We ran PET-MAD-S 1.6 (machine-learned potential) on Ge<sub>5</sub>Si<sub>9</sub> in Cm and found that its lowest ω<sub>opt</sub>(Γ) (< 0 if imaginary) is 84.18 cm⁻¹.

We ran DFT (LDA) on CuAlF<sub>2</sub>Cl<sub>2</sub> in P4mm (remark: doubtful) and found that its lowest ω<sub>opt</sub>(Γ) (< 0 if imaginary) is -96.66 cm⁻¹.

We ran DFT-PBEsol on a 2D sheet of cupric selenide and found that its lowest ω<sub>opt</sub>(Γ) (< 0 if imaginary) is 118.7 cm⁻¹.

When tiemannite (mercury(II) selenide) (-1.2% isotropic strain within the (111) plane) is calculated with PBEsol+D3(BJ)-ATM, the lowest ω<sub>opt</sub>(Γ) (< 0 if imaginary) is 135.3 cm⁻¹.